LiMg2Ni3H9 [P-3m1] was studied in LAK (remark: doubtful: it includes the strain energy of another functional's geometry), where its ΔH_mix relative to LiNiH3 (Pm-3m) and MgNiH3 (Pm-3m) equals -19.81 meV/atom.